Computed values

We ran ωB97X-D3(BJ) on the transition state of the gas-phase ligand exchange Ni(CH2CHCH2)Cp + SiH(CH3)3 → NiHCp + Si(CH2CHCH2)(CH3)3 (on the S = 0 spin surface) and found that its Ni-C distance (breaking bond) is 2.05 Å, its Ni-C Mayer bond order (breaking bond) is 0.44, its Si-H distance (breaking bond) is 2.32 Å, its Si-H Mayer bond order (breaking bond) is 0.16, its Ni-H distance (forming bond) is 1.44 Å and its Ni-H Mayer bond order (forming bond) is 0.80.
When gas-phase ligand exchange between NiCl2 and Ga(CH3)3 to form Ni(CH3)Cl and Ga(CH3)2Cl is calculated with ωB97X-D3(BJ), the Ni-C distance (new bond in the first product) is 1.92 Å, the Ni-C Mayer bond order (new bond in the first product) is 1.07, the Hirshfeld charge on the Ni in the first product is 0.45 e, the Ga-Cl distance (new bond in the second product) is 2.17 Å, the Ga-Cl Mayer bond order (new bond in the second product) is 1.04 and the Hirshfeld charge on the Ga in the second product is 0.53 e.